Calculated properties

Crystal & Case & Theory & Remark & ΔBE(Hf 4f7/2) vs. the substrate peak [eV] \\
\hline
fluorinated m-HfO2(-111) slab with 18.3 F atoms per nm² of surface & surface Hf atom (bonded to 3 O and 4 F, and to N of the adsorbate; 2.2 Å below the adsorbate-free surface's top heavy atom) beside intact adsorbed benzotriazole, adsorbate coverage of 0.76 per nm² & HSE06 ΔSCF on r2SCAN+rVV10 geometries & its lab check passed, but had no case like this; the surface is metastable, as it has a lower form; a bond of the surface opens; less sure for a transition metal in a compound & 0.74 \\